DFT results

formula, space group, system, functional, result, measured
Al3 Mn2, P4132, -, DFT-r2SCAN, ΔHf -0.20 eV/atom, "Al3 Mn2 (phase not stated): formation enthalpy -15.3 kcal/mol, or -0.133 eV/atom (298 K)"
zinc selenite, Pnma, -, DFT-HSE06, theoretical minimum vertical gap between the valence and conduction bands 5.36 eV; theoretical Eg (with SOC) 5.14 eV; density ρ 5.51 g/cm³; formation energy ΔEcp relative to the most competing phases 71 meV atom⁻¹, ZnSeO3 (β): density 4.71 g/cm³
Pd2 Te3, R-3m, -, r2SCAN+rVV10, magnetization M 0.00 μ_B/atom, -
CuAlF6, R-3, (01-12) surface, r2SCAN+rVV10, depth of the valence band maximum below the vacuum level in semilocal DFT 11.28 eV; depth of the conduction band minimum below the vacuum level in semilocal DFT 9.27 eV, -
B1 N2 Nd1, R-3c, -, DFT-r2SCAN, average volume per atom 12.3 A^3/atom, -
Ge2 O10 Ti1 V2, P42/mnm, -, r2SCAN+U, density ρ 5.17 g/cm³; formation energy ΔEcp relative to the most competing phases 10 meV atom⁻¹, -
Ag1 As1 K1 Pa1 Se2, Cmcm, -, DFT-r2SCAN, density ρ 6.16 g/cm³; formation energy ΔEcp relative to the most competing phases 41 meV atom⁻¹; E_coh 4.14 eV/atom, -
Co2 Ga2 Ge2 Ni3 Zn2, Immm, "(010) slab, slab: large", RPBE, DFT-RPBE COOH adsorption energy -0.59 eV; DFT-RPBE HCOO adsorption energy -0.85 eV; E_ads(COOH) − E_ads(HCOO) (RPBE) 0.25 eV, -